## free-standing ZrO2 slab (parent phase: cubic Fm-3m, orientation: (111), cation layers: 5), at -1.5% biaxial strain, bare, held to its symmetry
r2SCAN+rVV10 results
remark: not checked against measurements; keeps its phase only while its symmetry is held
average cation Bader charge in cation layer 1 from the surface (averaged over both surfaces): 2.69 e
average cation Bader charge in cation layer 2 from the surface (averaged over both surfaces): 2.71 e
average cation Bader charge in cation layer 3 from the surface (averaged over both surfaces): 2.72 e

## unsupported (010) nanosheet comprising 6 cationic layers of orthorhombic Pca21-Hf0.5Zr0.5O2, polar axis: c, cation order: alternating Hf/Zr planes, biaxial strain: -1.5%, adsorbates: none
r2SCAN+rVV10 results
remark: not checked against measurements
average cation Bader charge in cation layer 1 from the surface (averaged over both surfaces): 2.58 e
average cation Bader charge in cation layer 2 from the surface (averaged over both surfaces): 2.66 e
average cation Bader charge in cation layer 3 from the surface (averaged over both surfaces): 2.67 e